Simulation summary

low-density a-InGaZnO4 (ρ = 5.53 g/cm³), O atom (neighbours Zn at 1.87 Å (which has 4 O), Zn at 1.99 Å (5 O), In at 2.02 Å (5 O); 3.66 Å from the defect) at an O vacancy holding one H (charge -1; as H on metal; the missing O was bonded to 1 Ga and 2 Zn; nearest metals Zn at 1.8 Å, Zn at 2.5 Å, Ga at 2.7 Å, Zn at 3.4 Å and Ga at 3.8 Å) / r2SCAN (remark: such values missed their lab check; a learned potential made the glass; metals trap two of the electrons, and in HSE06 such forms are almost never as stable as charge +1; the sign means little, as η is near 1) / ¹⁷O quadrupole coupling C_Q (eQV_zz/h): -3.38 MHz / quadrupolar asymmetry: 0.92